{"formula": "P3m1 CuScS2(11-20) on R-3m NaLuS2(0001)", "xc": "r2SCAN+rVV10", "work of separation [J/m²]": 0.566, "shortest distance across [Å]": 2.53, "interface dipole [eV]": 2.28}
{"formula": "Y₂BiO₂(001) [I4/mmm] with a Mo₃Si(100) [Pm3̄n] overlayer", "xc": "r2SCAN+rVV10", "work of separation [J/m²]": 2.77, "shortest distance across [Å]": 2.92, "contact potential [eV]": 0.694}
{"formula": "AlN(112̄0) [P6₃mc] with a NbPd₃(112) [I4/mmm] overlayer", "xc": "r2SCAN+rVV10", "remark": "this method failed a lab check: work of separation", "work of separation [J/m²]": 2.93}
{"formula": "Na₂S(110) [Fm3̄m] with a K₂O(110) [Fm3̄m] overlayer, fit 3", "xc": "r2SCAN+rVV10", "work of separation [J/m²]": 0.888, "shortest distance across [Å]": 2.54, "interface dipole [eV]": -2.07}
{"formula": "MgSiN₂(010) [Pna2₁] with a Cr₃C(011) [Pnma] overlayer, fit 3", "xc": "r2SCAN+rVV10", "remark": "this method failed a lab check: work of separation", "work of separation [J/m²]": 3.08}
{"formula": "bilayer TiSe₂", "xc": "r2SCAN+rVV10", "remark": "this method failed a lab check: work of separation", "work of separation [J/m²]": 0.332}
{"formula": "Bi₂In₄S₉(001) [P2₁/m] with a GeSe(001) [Pnma] overlayer", "xc": "r2SCAN+rVV10", "work of separation [J/m²]": 0.454, "shortest distance across [Å]": 2.39, "interface dipole [eV]": 0.395}
{"formula": "CaSnO₃(0001) [R3̄] with an AgCl(100) [Fm3̄m] overlayer", "xc": "r2SCAN+rVV10", "work of separation [J/m²]": 0.815, "shortest distance across [Å]": 2.33, "interface dipole [eV]": 2.76}
{"formula": "CaCd₂Sb₂(0001) [P3̄m1] with a BaCu₂O₂(001) [I4₁/amd] overlayer", "xc": "r2SCAN+rVV10", "work of separation [J/m²]": 1.04, "shortest distance across [Å]": 2.25, "interface dipole [eV]": -2.06}
{"formula": "Sc₂Si₂O₇(110) [C2/m] with an Ir(110) [Fm3̄m] overlayer", "xc": "r2SCAN+rVV10", "remark": "this method failed a lab check: work of separation", "work of separation [J/m²]": 1.43}
{"formula": "P63/m Si3N4(11-20) on P42/mnm TiO2(100), fit 3", "xc": "r2SCAN+rVV10", "work of separation [J/m²]": 2.23, "shortest distance across [Å]": 1.63, "interface dipole [eV]": 2.02}
{"formula": "ZnSe(110) [F4̄3m] with a LaBi(100) [Fm3̄m] overlayer", "xc": "r2SCAN+rVV10", "remark": "this method failed a lab check: work of separation", "work of separation [J/m²]": 0.443}
{"formula": "Sr₂NBr(101̄4) [R3̄m] with a KMgF₃(110) [Pm3̄m] overlayer", "xc": "r2SCAN+rVV10", "work of separation [J/m²]": 0.523, "shortest distance across [Å]": 2.45, "interface dipole [eV]": 0.0467}
{"formula": "Fm-3m Al(100) on P4/nmm NaMgAs(001)", "xc": "r2SCAN+rVV10", "remark": "this method failed a lab check: work of separation", "work of separation [J/m²]": 0.518}
{"formula": "Fm-3m Pt(111) on Pm-3m MgAg(111), fit 3", "xc": "r2SCAN+rVV10", "work of separation [J/m²]": 3.12, "shortest distance across [Å]": 2.48, "contact potential [eV]": 2.34}
{"formula": "bilayer TaOsSe₄", "xc": "r2SCAN+rVV10", "remark": "this method failed a lab check: work of separation", "work of separation [J/m²]": 0.354}
{"formula": "ScGe(010) [Cmcm] with a Ti(101̄1) [P6₃/mmc] overlayer", "xc": "r2SCAN+rVV10", "work of separation [J/m²]": 2.97, "shortest distance across [Å]": 2.62, "contact potential [eV]": 1.37}
{"formula": "CaAl₄O₇(100) [C2/c] with an InSe(0001) [R3m] overlayer", "xc": "r2SCAN+rVV10", "work of separation [J/m²]": 0.309, "shortest distance across [Å]": 2.93, "interface dipole [eV]": 0.0930}
{"formula": "LaCuO₂(011̄2) [R3̄m] with a TaN(101̄0) [P6̄m2] overlayer, fit 2", "xc": "r2SCAN+rVV10", "remark": "this method failed a lab check: work of separation", "work of separation [J/m²]": 1.05}
{"formula": "Fm-3m LaTe(100) on Fm-3m NdTe(100)", "xc": "r2SCAN+rVV10", "work of separation [J/m²]": 1.15, "shortest distance across [Å]": 3.17, "contact potential [eV]": -0.110}
{"formula": "Ru(0001)–HfSiO₄(101) (zircon structure) interface", "xc": "r2SCAN+rVV10", "remark": "this method failed a lab check: a work of adhesion's change between two substrates", "work of separation [J/m²]": 1.39, "work of adhesion (at most twice the metal's surface energy) [J/m²]": 1.39, "contact angle [degrees]": 125}
{"formula": "P63mc InN(11-20) on P63/mmc InGaO3(11-20)", "xc": "r2SCAN+rVV10", "work of separation [J/m²]": 2.71, "shortest distance across [Å]": 1.93, "interface dipole [eV]": 0.0888}
{"formula": "MoTe₂(0001) [P6₃/mmc] with a RbLuS₂(101̄1) [R3̄m] overlayer, fit 2", "xc": "r2SCAN+rVV10", "work of separation [J/m²]": 0.215, "shortest distance across [Å]": 3.47, "interface dipole [eV]": -0.936}
{"formula": "C(100) [Fd3̄m] with a LiCl(100) [Fm3̄m] overlayer", "xc": "r2SCAN+rVV10", "work of separation [J/m²]": 0.487, "shortest distance across [Å]": 2.66, "interface dipole [eV]": -0.0117}
{"formula": "MnPt(110) [P4/mmm] with a Hf₅Al₃N(0001) [P6₃/mcm] overlayer", "xc": "r2SCAN+rVV10", "work of separation [J/m²]": 4.21, "shortest distance across [Å]": 2.46, "contact potential [eV]": -0.0281}
{"formula": "HfS₃(001) [P2₁/m] with a Ca₂Ta₂O₇(110) [Fd3̄m] overlayer", "xc": "r2SCAN+rVV10", "work of separation [J/m²]": 0.310, "shortest distance across [Å]": 2.88, "interface dipole [eV]": 0.185}
{"formula": "Pa-3 RuSe2(100) on Fm-3m CaSe(100)", "xc": "r2SCAN+rVV10", "work of separation [J/m²]": 0.870, "shortest distance across [Å]": 2.85, "interface dipole [eV]": 1.16}
{"formula": "P63/mmc Hf(0001) on P-3m1 Ta2C(0001), fit 2", "xc": "r2SCAN+rVV10", "work of separation [J/m²]": 5.15, "shortest distance across [Å]": 3.07, "contact potential [eV]": -0.340}
{"formula": "CaSnO₃(010) [Pnma] with a Ba₃P₄(010) [Fdd2] overlayer", "xc": "r2SCAN+rVV10", "work of separation [J/m²]": 1.07, "shortest distance across [Å]": 2.49, "interface dipole [eV]": -0.762}
{"formula": "Nb₂O₅(111) [C2/c] with a NiSi₂(111) [Fm3̄m] overlayer", "xc": "r2SCAN+rVV10", "remark": "this method failed a lab check: work of separation", "work of separation [J/m²]": 1.07}
{"formula": "GaAs(110) [F4̄3m] with a BaZrO₃(110) [Pm3̄m] overlayer", "xc": "r2SCAN+rVV10", "work of separation [J/m²]": 1.23, "shortest distance across [Å]": 1.91, "interface dipole [eV]": -0.966}
{"formula": "MgO(100) [Fm3̄m] with a PdTe₂(0001) [P3̄m1] overlayer", "xc": "r2SCAN+rVV10", "remark": "this method failed a lab check: work of separation", "work of separation [J/m²]": 0.373}